DFT results

Os (space group P6_3/mmc), γ-line for a rigid shift of 1/3[-12-10] on the (10-11) plane; r²SCAN (remark: not checked against measurements); unstable stacking fault energy (also relaxed sideways): 1944 mJ/m²; fraction of the slip at the energy's maximum (also relaxed sideways): 0.46
HF adsorbate on hydroxylated α-phase Al2O3(1-102) with surface densities of 4.1 nm⁻² terminal OH and 4.1 nm⁻² bridging OH, coverage 0.82 per nm², reacted: split into F (on Al) and H (on O), 1 F-H bond opened; rev-vdW-DF2//r²SCAN+rVV10 (remark: not checked against measurements); reactive adsorption energy from the gas (negative if exothermic): -2.34 eV
wurtzite GaN (space group P63mc), Sc on Ga's site next to a vacancy of Ga, net spin 3 μB at charge 0 and 2 μB at charge -1; DD-r²SCAN (remark: the spin is unsure); mass-weighted displacement ΔQ between the charge states (0/-1): 1.95 amu^½ Å; largest displacement of an atom between the charge states (0/-1): 0.13 Å
freestanding ZnO thin film with (10-10) orientation and 6 cation layers derived from the wurtzite structure (P63mc), 2×1 supercell, 1 H2O adsorbed on each surface per 34 Å² cell; r²SCAN+rVV10 (remark: not checked against measurements); mean bond length of OH bound to 3 cations (at the surface): 2.00 Å; mean Bader charge of OH bound to 3 cations (at the surface): -0.63 e